1. Ni (space group Fm-3m): GGA-PBEsol lattice parameter along the a axis 3.463 angstrom, volumetric mass density 9.389 g cm⁻³, ⟨d$_{NN}$⟩ 2.449 angstrom [measured: a = 3.52 Å, density 8.9 g/cm³ (cubic, 293 K)]